Simulation summary

[ωB97M-V/SMD//B3LYP-D4] the aqueous cleavage of the Ga-N bond of GaF2(H2O)-NHGa(OH)2(H2O) (a cluster model of GaN) by HF2⁻, 3 further explicit waters, etchant at 1 mol/L, a path on which the metal first binds the new group (remark: this method missed its lab check; the change with temperature is unreliable; rough, as its top isn't a saddle; the metal has fewer neighbors than in many solids, so may react far more easily than its film; the metal may hold too few waters; ωB97M-V's barriers on metals are below measured ones; forms with a further bridge, which can be much lower, were left out): Gibbs free energy of activation ΔG‡ at 80 °C for the greatest climb from the reactants or any previously reached minimum = 55.6 kJ/mol, decadic logarithm of the Eyring–Polanyi rate per bond in s⁻¹ at 80 °C with etchant at 1 mol dm⁻³ = 4.6
[RPBE on rescaled r2SCAN geometries] Al3Hf (I4/mmm), free-standing 1.28 nm diameter [110] nanowire, D022 structure, 42 atoms per repeat, as Al31Hf11, 300 K, current along the wire (remark: not checked against measurements): Sharvin conductance = 6.30 G₀, area-normalized ballistic conductance = 0.369 ×10¹⁵ S/m², ballistic G/A as a fraction of the bulk value = 0.813, (σ/τ)/(σ/τ)_bulk at equal constant τ = 0.335
[DFT-r2SCAN] Cu substituting for Sc at the coincidence interface of Al3Sc(111) with N-terminated wurtzite AlN(000-1), one solute atom per 1.16 nm², matched at 4:13 surface cells, rotated by 13.9°, AlN strained by 3.2% and 3.2% (remark: not checked against measurements; an idealized interface, with no sites tried inside the AlN): solute binding energy at the most stable site relative to a substitutional site in bulk Al3Sc, negative if bound = -1.61 eV
[DFT-HSE06] MgO (Fm-3m), Sn on Mg's site, charge +1, spin 1/2, about Oh symmetry, nucleus: Sn with 6 O at 2.18 Å, part of the defect and with the most spin (remark: this charge is never the stable one; the isotropic part lacks core polarization): isotropic ¹¹⁹Sn hyperfine coupling constant A_iso = -24734 MHz, anisotropic ¹¹⁹Sn hyperfine coupling constant b (A∥ = a + 2b) = 0.00 MHz